Simulation summary

Task: estimate the scattering in proportion to the density of states in r2SCAN with spin-orbit coupling result for laitakarite (Bi4Se3).
Answer: thermoelectric power of the undoped compound at 300 K, with relaxation time inversely proportional to the density of states 9 μV K⁻¹, thermopower at 300 K for electron doping of 10²⁰ cm⁻³ in the DOS scattering model 10 μV K⁻¹ and Seebeck coefficient α at 300 K for 10²⁰ cm⁻³ hole doping with relaxation time τ ∝ 1/DOS 9 μV K⁻¹

Q: What does scattering in proportion to the density of states in r2SCAN with spin-orbit coupling give for KLiCd2Bi2 (space group #164) (temperature: 300)?
A: The thermoelectric power of the undoped compound at 300 K, with relaxation time inversely proportional to the density of states is -109 μV K⁻¹.

Q: What does scattering in proportion to the density of states in r2SCAN with spin-orbit coupling give for BaCaGe (space group #129) (temperature: 300)?
A: The thermoelectric power of the undoped compound at 300 K, with relaxation time inversely proportional to the density of states is -264 μV K⁻¹.

Task: estimate the scattering in proportion to the density of states in r2SCAN with spin-orbit coupling result for AuSe2Cl (space group Cmcm) (temperature: 300).
Answer: thermoelectric power of the undoped compound at 300 K, with relaxation time inversely proportional to the density of states 27 μV K⁻¹

Task: estimate the scattering in proportion to the density of states in r2SCAN with spin-orbit coupling result for CaAuSb (space group #216) (temperature: 300).
Answer: thermoelectric power of the undoped compound at 300 K, with relaxation time inversely proportional to the density of states 60 μV K⁻¹